Computed values

GGA-PBEsol predicts that ordered Mg0.5Zn0.5Se (space group R-3m, no. 166) (remark: doubtful) has a static dielectric constant of 35.1.